Computed values

SiH2Cl adsorbed on Si-terminated CoSi2(111) precovered with 2.7 Me-amd per nm², 1.49 nm² cell, Me-amd: N,N'-dimethylacetamidinate by RPBE//rev-vdW-DF2 (remark: the same calculation in rev-vdW-DF2 missed its lab check on clean surfaces; the layer has a lower arrangement that the search missed) → E_f [SiH4(g)/HCl(g)/H2(g) reference] -1.11 eV
bare Ru(10-10), ordered monolayer of the phosphonic acid C4H11O3P (R-PO(OH)2 → RPO3H* + ½ H2, R = butyl) by optB88-vdW on rev-vdW-DF2 geometries (remark: this kind of calculation missed its lab check) → energetically most favourable coverage on a per-molecule basis, of 3.49 and 4.36 4.36 molecules/nm²
H-terminated Si(001)-(2×1) except at the reaction site, reaction PCl3(g) → PCl2* + Cl* (dissociative adsorption) at neighbouring atoms of two dimers in one row (bare Si and bare Si), 2.36 nm² supercell by HSE06-D3(BJ)//r²SCAN+rVV10 (remark: r2SCAN+rVV10 missed its lab check on barriers) → activation barrier relative to the adsorbed state 0.11 eV, ETS − E(separated reactants) -1.16 eV, reverse barrier 2.37 eV
monoclinic Hf0.5Zr0.5O2 (P21/c) alloyed with Al and Ta at 6.25% and 6.25% of the metal sites, respectively, film constrained in plane to the (001) net of the polar phase, biaxially strained by 0%, own lowest-energy orientation, alloy modeled by one Hf14Zr14Al2Ta2O64 SQS by LDA (remark: not checked against measurements) → minimum pseudocubic lattice parameter 4.958 angstrom, intermediate pseudocubic lattice constant 5.193 angstrom, longest edge of the pseudocubic cell 5.196 angstrom
hexagonal Re (space group P63/mmc), dissolved Rh by optB86b-vdW on r²SCAN geometries (remark: the same calculation in r2SCAN missed its lab check on differences between solutes) → equilibrium vacancy-mechanism diffusion activation energy Q, measured from its lowest-energy site 5.32 eV
a regular As-As bond near the interface of Al2O3 on As-terminated GaAs(001), 1.0 Å into the GaAs from interface 1, the upper As-terminated (001) face of GaAs against Al2O3, total charge 0, reaction: among the atoms of As-As + HF, a step that breaks As-H and forms As-H by HISS + transition-state theory with a kT/h prefactor (remark: one path at one site in one model; a more direct path may be much lower; not checked against measurements) → log10 of the zero-point-energy-corrected forward reaction frequency in Hz (s⁻¹) at 125 °C -11.0, log10 of the zero-point-energy-corrected forward reaction frequency in Hz (s⁻¹) at 400 °C -1.0, log10 of the reverse-reaction rate per second with zero-point vibrational energy correction, 125 °C -3.7, log10 of the reverse-reaction rate per second with zero-point vibrational energy correction, 400 °C 3.3
amorphous InGaO_x (In/Ga = 2/1), O atom (bonded to 4 In; 3.49 Å from the defect) at an O vacancy holding two H (charge 0; as two H on metals; the missing O was bonded to 2 In and 1 Ga; nearest metals Ga at 1.9 Å, In at 2.0 Å, In at 2.1 Å, In at 3.4 Å and In at 3.8 Å) by r2SCAN (remark: not checked against measurements; a learned potential made the glass; the structure isn't a minimum in HSE06; includes a lasting rearrangement of the glass; with the core hole its sign may differ) → initial-state chemical shift of the O 1s binding energy from its mean in the defect-free film 0.05 eV, initial-state oxygen 1s core-electron binding energy minus that of the same atom without the defect 0.03 eV
argutite (GeO2), point defect Fe_Ge, charge +1, spin 3/2, about D2h symmetry, nucleus: O with 3 Ge at 1.87 to 1.90 Å, 3.44 Å from the atom with the most spin, mean of 4 alike by PBEsol on HSE06 geometries (remark: not a gapped ground state in this method) → ¹⁷O isotropic hyperfine coupling constant -1.73 MHz, anisotropic part b of the ¹⁷O hyperfine interaction (A∥ = a_iso + 2b) -0.40 MHz, e²qQ/h for ¹⁷O 7.69 MHz, integrated spin magnetization in the atom's Voronoi volume 0.016 electrons
bixbyite In2O3, C_O–H_i center, charge 0, spin 1/2, about C1 symmetry, nucleus: In with 5 O at 2.12 to 2.22 Å, 1 H at 2.21 Å and 1 C at 2.48 Å, 2.48 Å from the atom with the most spin by HSE06 (remark: this charge is never the stable one; the isotropic part lacks core polarization) → principal ¹¹⁵In hyperfine coupling constant of smallest magnitude 9.15 MHz, ¹¹⁵In A-tensor principal component (middle in magnitude) 12.3 MHz, ¹¹⁵In HFC tensor principal value of greatest magnitude 80.8 MHz
amorphous InGaO_x (In/Ga = 1/5), O atom (neighbours Ga at 1.86 Å (which has 5 O), Ga at 1.89 Å (5 O), In at 2.11 Å (6 O)), defect-free, melt-quenched sample 4 by r2SCAN (remark: not checked against measurements; a learned potential made the glass) → initial-state chemical shift of the O 1s binding energy from its mean in the defect-free film -0.46 eV
tetragonal Ta4N3 (space group I4/mmm), vacancy-ordered B1 superstructure by r2SCAN → lattice parameter a 4.381 angstrom, c lattice constant 8.578 angstrom
tetragonal RuO2 (space group P42/mnm), rutile-type, [110] uniaxial tension, all other stress components relaxed by r2SCAN (remark: run without spin, though a magnetic state lies lower at the highest stress; past the peak, where the crystal may have given way; past the first instability in r2SCAN) → ε_trans along [001] at ε_axial = +9.7% -9.9 %